Calculated properties

tetragonal indium orthophosphate in I4̄
functional: HSE06
calculated widest gap in the density of states around EF: 5.310 eV
calculated HOMO-LUMO energy gap ΔEHL: 5.310 eV
experiment: InPO4 (orthorhombic, Cmcm): band gap 4.5 eV

monoclinic Rb₄AuI₂Cl in P2/m, point defect S_{Cl}, 1-in-4 replacement
functional: HSE06
lattice parameter a: 8.745 Å
lattice parameter b: 5.099 Å
cell parameter along the c axis: 8.841 Å
average bond length at the dopant site (6 nearest neighbors): 3.523 Å
relative variation of the volume per atom: 0.554 %

triclinic Ta₁₀IrPd in P1̄
functional: r2SCAN
crystal density: 16.83 g cm⁻³
avg. NN distance rNN: 2.798 Å
lattice parameter a: 5.407 Å
lattice parameter b: 6.656 Å
cell parameter along the c axis: 7.008 Å
mean Pd–neighbor distance (14 nearest neighbors): 3.013 Å

NaMg2AlS4 in I-42m, (100) surface, 6.0 Å film
functional: WC
calculated direct gap Eg,dir: 2.053 eV

tetragonal ScIn₂AlN₄ in I4̄, (100) slab, 9.6 Å thick layer
functional: r2SCAN+D3(BJ)
valence band maximum below the vacuum level: 5.41 eV

orthorhombic ZrMnZn₂Cu₂ in Imm2
functional: PBEsol
bulk modulus K: 135 GPa

tetragonal ZrScCo₄Al₂ in P4/mmm
functional: PBEsol
formation energy referenced to the Pm3̄m phases of ZrCo₂Al and ScCo₂Al: 3.103 meV/atom
Poisson's ratio (Hill): 0.317
longitudinal sound speed in the polycrystalline material: 6.037 km/s
aggregate shear-wave velocity VS: 3.125 km/s
elastic Debye temperature θD: 440.7 K

tetragonal Nb₃Au₂ in I4/mmm, point defect Mo_{Au}, 1-in-10 replacement
functional: PBEsol
D(E) averaged from about 0.4 eV below to about 0.4 eV above EF: 0.743 states/eV per atom

monoclinic Ta₂Nb₄As₃P₃ in C2, neutral point defect As_{Nb} (site 3 of 3), relative to the pure elements, supercell of 36 atoms
functional: PET-OMat-S+D3(BJ) (machine-learned potential)
defect formation energy: 3.88 eV

tetragonal Cu₂InAlTe₄ in I4̄2m, (100) slab, 9.1 Å thick layer
functional: r2SCAN
conduction band minimum below the vacuum level: 4.07 eV

orthorhombic SnGe₅ in C222₁
functional: HSE06
D(E) averaged from about 0.4 eV below to about 0.4 eV above EF: 0.016 states/eV per atom

monoclinic Rb₂NaMnO₄ in P2₁/m, (010) slab, 5.9 Å thick layer
functional: r2SCAN+rVV10
largest atomic spin magnetic moment: 1.531 μB

orthorhombic VNbO₄ in Cmm2
functional: GAM
net magnetic moment μ: 0.33 μB per atom

triclinic Ag₈Si₃GeS₁₂ in P1
functional: PBEsol
mean atomic volume: 20.7 Å³ per atom

monoclinic Li₂UBr₆ in C2/m
functional: N12
remark: doubtful: it includes the strain energy of another functional's geometry
enthalpy of formation: -1.37 eV atom⁻¹

AgInTe2 in I-42d, Fe substituting for In, 1 in 10
functional: PET-OMat-S (machine-learned potential)
substitution energy E_sub: 1.53 eV

tetragonal CdHg₂S₃ in I4̄m2, (100) slab, 6.2 Å thick layer
functional: r2SCAN
calculated bandgap energy: 1.33 eV

chalcopyrite copper indium disulfide in I4̄2d, point defect Ir_{Cu}, 1-in-8 replacement
functional: r2SCAN
remark: doubtful: the moment doesn't fit the electron count, so bands are partly filled on this k-mesh
total magnetic moment per cell: 1.111 μB
largest atomic spin magnetic moment: 0.541 μB

orthorhombic Mg₂Zn₃SSe₄ in Imm2, (010) slab, 8.1 Å thick layer
functional: r2SCAN
calculated bandgap energy: 2.68 eV

monoclinic Mn₂Ni₄Zn₃ in C2/m
functional: HISS
D(E) averaged from about 0.2 eV below to about 0.2 eV above EF: 0.272 states/eV per atom
spin polarization around the Fermi energy: -24.56 %
largest atomic spin magnetic moment: 4.097 μB

monoclinic CaPb₄Te₂Se₃ in Cm
functional: PBEsol
enthalpy of formation: -0.73 eV atom⁻¹

SrCuO2 in Cmcm
functional: PBEsol+DMFT
highest long-lived on-site d-electron moment in the paramagnetic (PM) phase: 0.795 μB
largest instantaneous d-electron local moment: 0.922 μB

orthorhombic Cs₂PdS₂ in Immm
functional: GW (G0W0 from r2SCAN)
calculated widest gap in the density of states around EF: 2.426 eV
calculated HOMO-LUMO energy gap ΔEHL: 2.426 eV

B2 IrAl, point defect Rh_{Ir}, 1-in-16 replacement
functional: r2SCAN
lattice parameter a: 2.993 Å
average bond length at the dopant site (8 nearest neighbors): 2.583 Å
relative variation of the volume per atom: -0.078 %

cubic hafnium vanadate in Pa3̄, point defect La_{Hf}, 1-in-4 replacement
functional: r2SCAN+D3(BJ)-ATM
total magnetic moment per cell: 1 μB
largest atomic spin magnetic moment: 0.053 μB

Pt7Ag5 in C2/m, (001) surface, 13.7 Å film
functional: r2SCAN
D(E) averaged from about 0.2 eV below to about 0.2 eV above EF: 0.583 states/eV per atom

La₃Fe₅O₁₂ garnet
functional: r2SCAN
largest atomic spin magnetic moment: 4.146 μB

monoclinic Zr₂TiSnS₈ in P2/m, point defect Te_{S} (site 2 of 4), 1-in-16 replacement
functional: rVV10
D(E) averaged from about 0.4 eV below to about 0.4 eV above EF: 0.190 states/eV per atom

orthorhombic TiRuSi in Pnma, (010) slab, 5.9 Å thick layer
functional: r2SCAN
avg. NN distance rNN: 2.408 Å
film thickness (nucleus to nucleus): 4.340 Å
minimum nearest-neighbour distance: 2.351 Å

monoclinic Mo₂SSe₂Te in C2/m, 2D form, 2-layer slab
functional: r2SCAN
conduction band minimum below the vacuum level: 4.57 eV

monoclinic MgPb₄Se₅ in C2/m
functional: rev-vdW-DF2
conduction-band effective mass: 0.20 mₑ

tetragonal TiW₂ in I4/mmm, (101) slab, 11.9 Å thick layer
functional: MACE-MPA-0 (machine-learned potential)
E_surf: 3.19 J m⁻²